gaseous WCl5(OEt) (name: pentachloro(ethoxo)tungsten) was studied in ωB97X-D3(BJ), where its Hirshfeld charge on the W atom equals 0.62 e, its least positive Hirshfeld charge on one Cl atom equals -0.15 e, its most positive Hirshfeld charge on one Cl atom equals -0.14 e and its Hirshfeld charge on the ethoxo ligand equals 0.06 e.
Within ωB97X-D3(BJ), gaseous W(C6H6)⁻ (doublet, anion of: (benzene)tungsten) (remark: a ground state's spin is unsure) is found to have a Hirshfeld charge on the W atom of -0.21 e, a Hirshfeld charge on the benzene ligand of -0.79 e, a Hirshfeld spin population on the W atom of 0.91 and a Hirshfeld spin population on the benzene ligand of 0.09.